Computed values

Formula  Symmetry  System  Theory  Result
LaScGe  I4/mmm  -  DFT (PBE)  volume 26.3 Å³ per atom
KAlRu2O6  Imm2  +0.5% equibiaxial strain in (001)  MACE-MPA-0 (machine-learned potential)  energy relative to the unstrained cell 0.428 meV/atom; mean in-plane stress, positive in tension 1.236 GPa